{"compound": "substitutional hafnium impurity on a host site 2.3 Å below the stepped (10-15) face of ruthenium", "method": "rev-vdW-DF2", "height h of Hf above the top atoms of the bare surface [angstrom]": -2.24, "Hf offset from the lattice site [angstrom]": 0.05, "r(Hf–nearest Ru) [angstrom]": 2.59, "net Bader charge of Hf [e]": 1.44, "largest atomic displacement in the host lattice [angstrom]": 0.14}
{"compound": "Hf substituting for one Cu atom at a depth of 1.0 Å in Al-terminated θ-CuAl2(001)", "method": "rev-vdW-DF2", "remark": "a whole plane shifted sideways, so it may depend on the slab's size", "height h of Hf above the top atoms of the bare surface [angstrom]": -0.56, "Hf offset from the lattice site [angstrom]": 0.79, "r(Hf–nearest Al) [angstrom]": 2.79, "r(Hf–nearest Cu) [angstrom]": 2.90, "net Bader charge of Hf [e]": 0.75, "largest atomic displacement in the host lattice [angstrom]": 1.35}
{"compound": "Hf-doped Pt(111) (one substitutional dopant, site 2.3 Å below the surface)", "method": "rev-vdW-DF2", "height h of Hf above the top atoms of the bare surface [angstrom]": -2.16, "Hf offset from the lattice site [angstrom]": 0.15, "r(Hf–nearest Pt) [angstrom]": 2.75, "net Bader charge of Hf [e]": 1.83, "largest atomic displacement in the host lattice [angstrom]": 0.07}
{"compound": "Hf in place of one Ru atom 4.2 Å below the Ru/Si-terminated CsCl-type RuSi(110) surface", "method": "rev-vdW-DF2", "height h of Hf above the top atoms of the bare surface [angstrom]": -4.10, "Hf offset from the lattice site [angstrom]": 0.14, "r(Hf–nearest Si) [angstrom]": 2.67, "r(Hf–nearest Ru) [angstrom]": 2.77, "net Bader charge of Hf [e]": 1.33, "largest atomic displacement in the host lattice [angstrom]": 0.23}